| Crystal | Space group | Case | Theory | Remark | Result |
|---|---|---|---|---|---|
| ordered Hf$_{0.5}$Zr$_{0.5}$O$_2$ | P2$_1$ | In$_{Zr}$ center, ordered alloy | DD-RSH-CAM | this method missed its lab check | ε(+/-) − E$_v$ 1.60 eV; E$_c$ − ε(+/-) 5.15 eV |
| bare W(110) slab | - | surface W atom (bonded to 10 W, and to I of the adsorbate; level with the adsorbate-free surface's top heavy atom; one of 4 alike) beside intact adsorbed HfI4, surface concentration Γ = 0.88 nm⁻² | r2SCAN+rVV10 | partly dissociated, with a bond stretched by over 18% | lower end of the W–W bond-length range 2.69 Å; maximum W–W bond length 3.21 Å; surface–adsorbate W–I bond length 2.89 Å |
| amorphous InGaZnO$_4$ | - | O atom (bonded to 3 In and 1 Zn; 2.80 Å from the defect) at an O vacancy holding two H (charge 0; as two H on metals; the missing O was bonded to 2 Ga and 1 Zn; nearest metals Ga at 1.7 Å, Ga at 1.9 Å, Zn at 2.0 Å, Zn at 3.8 Å and In at 3.9 Å) | LAK on r2SCAN geometries | such values missed their lab check; a learned potential made the glass | electric quadrupole coupling constant C_Q of the O-17 nucleus -1.59 MHz |
| Ru | P6$_3$/mmc | Si_Ru at an edge ⟨a⟩ dislocation with a prismatic glide plane, Burgers vector b = 1/3⟨11-20⟩, dislocation line ∥ [0001], glide plane (1$\bar{1}$00), defect spacing along the line 8.5 Å | r2SCAN on PBEsol geometries | this method missed its lab check in other metals | E$_b$ to the dislocation, positive if attractive 1.49 eV |